ordered Zr2Si0.5Ge0.5 (P4/nbm, tetragonal), superlattice period 1 + 1; DFT-HSE06; formation energy per atom -0.9 eV atom⁻¹